Formula	Symmetry	Method	Energy separation ΔE to the next valence band [eV]
triclinic AsS5F	P1	r2SCAN+rVV10	0.52
NaCuO	I4/mmm	r2SCAN	0.00
Cs3Bi2Br6Cl3	P-3m1	r2SCAN+rVV10	0.53
Na4In3GaS8	R-3m	r2SCAN	0.00
orthorhombic Rb5AgO2(CO3)	Pmm2	r2SCAN+rVV10	0.08
triclinic C18H11BrCl2N2O	P-1	r2SCAN+rVV10	0.22
rhombohedral Pr2ZnGeO6	R-3	r2SCAN	0.00
rhombohedral MgZnSeS	R3m	r2SCAN	0.00
triclinic CH5PO3N2	P-1	r2SCAN+rVV10	0.00
monoclinic LiScGa2Cl6	P21/c	r2SCAN	0.00
C4H14O8P2Zn	C2/c	r2SCAN+rVV10	0.03
rhombohedral Cs3Cu3As2	R-3m	r2SCAN+rVV10	0.10
triclinic C26H20N2S6	P-1	r2SCAN+rVV10	0.54
Rb2SrBr4	Pbam	r2SCAN+rVV10	0.04
monoclinic In5Se5Cl	P21/m	r2SCAN+rVV10	0.28
monoclinic C12H9F6N4P	P21	r2SCAN+rVV10	0.00
monoclinic Bi2CuSbO6	P21/c	r2SCAN	0.00
K2DySbTe4	P2/m	r2SCAN+rVV10	0.25
trigonal Bi4SnS7	P-3m1	r2SCAN+rVV10	0.14
monoclinic Rb3HoAc2Te6	C2/m	r2SCAN+rVV10	0.00
orthorhombic CsTbSiS4	P212121	r2SCAN+rVV10	0.00
LiNH2SO3	Pca21	r2SCAN	0.00
rhombohedral Cs2RbAl3F12	R-3m	r2SCAN	0.00
tetragonal Sr3In2O5F2	I4/mmm	r2SCAN	0.00
orthorhombic PtSiSb	Pbca	r2SCAN	0.10
triclinic Y6NiI10	P-1	r2SCAN+rVV10	0.07
tetragonal KGa3	I-4m2	r2SCAN	0.30
orthorhombic ordered Zr0.5Ti0.5O2	Cmmm	r2SCAN	0.45
cubic Sr3SbBr3	Pm-3m	r2SCAN+rVV10	0.00
hexagonal Ba4Nb2O9	P63/m	r2SCAN	0.00
trigonal Sr2CaO3	P-3m1	r2SCAN	0.00
CdZnAsI	R3m	r2SCAN+rVV10	0.00